Simulation summary

IrAl [Pm-3m], He bound to the Al vacancy, 8 Ir and 6 Al around the helium atom | RPBE on rescaled r2SCAN geometries (remark: not checked against measurements; the real crystal is probably full of vacancies, unlike this ideal one) | binding energy of interstitial He to the vacancy (positive if they attract, without zero-point energy): 4.00 eV | binding energy of interstitial He to the vacancy (positive if they attract, with zero-point energy from r2SCAN): 4.04 eV
S diffusion along the coincidence interface of Cu(111) with N-terminated WC-type TaN(0001), near-coincidence 4:3 cell, rotated through 30°, TaN layer under -0.6% and -0.6% in-plane strain | GGA-PBEsol (remark: the same calculation in r2SCAN missed its lab check; an idealized interface) | activation energy including any defect formation (along [-101]): 1.15 eV | activation energy including any defect formation (along [1-21]): 1.15 eV | activation energy in the easiest direction minus the bulk's: -0.46 eV | activation energy in the easiest direction minus the bulk's, plus the segregation energy: -0.62 eV
OH/H-terminated AlN(10-10) (one OH on each surface Al, one H on each surface N), band of the bend of OH bonded to Al and Hf (the lower in wavenumber of 2 such; one mode per cell) at the reacting site after the step O-H* + Hf(NMe2)4 → O-Hf(NMe2)3* + HNMe2, 0.9 nm² per periodic cell | r2SCAN+rVV10 (remark: not checked against measurements; noisy force constants; the product may have lower forms; less sure, as it couples to atoms that were held) | infrared intensity (per cell, field normal to the surface): 0.5 km/mol
anatase titanium dioxide [I4_1/amd], Sc on the Ti site, μ_tot(q = 0) = 1 μB, μ_tot(q = -1) = 0 μB | HSE (remark: the same atoms are lower as another defect; the host also self-traps holes; such energies were too low in their lab check) | vertical photoionization energy (hole release from charge 0): 2.28 eV